DFT results

According to r2SCAN+U, Ac6Zn4O13 in Cm has a net magnetization of 0.00 μB per atom.
According to r2SCAN+U+rVV10, a (203̄)-oriented NiV₂O₆ surface in #12 has a surface formation energy of 0.89 J/m².
At the r²SCAN level, Fe₁₅Pd₄₄B in #83 shows an average volume per atom of 14.3 Å^3/atom.
At the r²SCAN level, KMnS₂ in #122 shows an average volume per atom of 23.9 Å^3/atom.
According to HSE06, Zn₂Ge₂As₃P in #5 has a calculated band gap of 1.35 eV.
According to r²SCAN, Ta5V16S40 in Pm has a shear modulus of 29 GPa and a Young's modulus of 70 GPa.
According to r²SCAN, NbOsBe₂ in #225 has a net magnetization of 0.00 μB per atom.
At the r²SCAN level, Sr₂LuCu₄O₈ in #65 shows a ΔE_f of -1.90 eV per atom.
According to r2SCAN+D4, NbTe₂Br₂ in #12 has a net magnetization of 0.00 μB per atom.
According to LDA, ZrRhIr₂Au₂ in #12 has an average volume per atom of 15.4 Å^3/atom.
According to r2SCAN+rVV10, HgWSe₂ in #187 has a ΔE_f of -0.43 eV per atom.
At the r²SCAN level, a (001)-oriented Ge₄Si₅O₁₈ surface in #5 shows an ionisation energy of 8.88 eV.
According to r²SCAN, KBiTe₂ in #166 has a K_0 of 28 GPa.
According to r²SCAN, NaRh₃Ga₂ in #164 has an average volume per atom of 14.0 Å^3/atom.
At the HSE06 with spin-orbit coupling level, CsRbPbS₃ in #2 shows an offset of the lowest direct bandgap above the fundamental bandgap (HSE06 hybrid functional with spin–orbit interaction) of 0.00 eV and a SOC-induced band gap narrowing (HSE06) of -0.01 eV.
According to r²SCAN, V2AlB6 in P6/mmm has a net magnetization of 0.00 μB per atom.
At the HSEsol level, AgBiCu₁₅Ga₈Al₇Te₃₂ in #1 shows a net magnetization of 0.00 μB per atom.
According to r²SCAN, the (21-31) surface of SrLa7GaAl7O24 in R3 has a surface formation energy of 1.60 J/m².
According to r2SCAN, initial state alone, Cs₃BiO₄ in #62 (element: Cs) has a mean initial-state E_B(Cs 3d5/2) of 721.85 eV and a span of 3d5/2 core-level energies over all cesium sites without final-state effects of 0.10 eV.
At the HSE06 with spin-orbit coupling level, La₂BiO₂ in #14 shows a calculated band gap of 0.30 eV.
At the r²SCAN level, Ac₃Cu₄Si₄ in #115 shows an average volume per atom of 20.9 Å^3/atom.
At the r²SCAN level, Ti₃Au₂C₂Sb in #160 shows a ΔE_f of -0.64 eV per atom.
At the B3LYP level, Sr₁₃YCu₂₇PdO₂₈ in #1 shows a calculated band gap of 2.70 eV.
At the r²SCAN level, a (316̄)-oriented AcRhSi₃ surface in #12 shows a work function of 3.53 eV.
At the r²SCAN level, Zr₈Ru₇OsTe₈ in #216 shows an average volume per atom of 20.8 Å^3/atom.
According to G0W0 with spin-orbit coupling, CaPbS₂ in #227 has a calculated band gap of 2.81 eV.
According to r²SCAN, Li₂Ba₂SrCaSi₂N₆ in #15 has an electronic part of the relative permittivity at the r²SCAN level of 5.21.
At the HSE06 level, CuBeGa₂Si₃BN₈ in #7 shows a net magnetization of 0.00 μB per atom.
At the r2SCAN+rVV10 level, LiCaV3MoO12 in C2/m shows an average volume per atom of 12.0 Å^3/atom.
In experiments on ZnS (F-43m), the Young's modulus is 74.5 GPa (Cleartran). In experiments on ZnS (sphalerite, F-43m), the shear modulus is 31.5 GPa (298 K). At the r²SCAN level, rock-salt ZnS in #225 shows a shear modulus of 54 GPa and a Young's modulus of 138 GPa.
At the r²SCAN level, LiLaCo₂₆Ni₁₄Al₄B₁₂ in #160 shows a calculated density of 7.87 g/cc, a ΔE vs. competing phases of 46 meV per atom, a cohesive energy per atom of 5.10 eV per atom and a D(E_F) of 0.62 per eV per atom.
At the r²SCAN level, a (111)-oriented double perovskite Ca₂GaTaO₆ surface shows a surface formation energy of 1.50 J/m².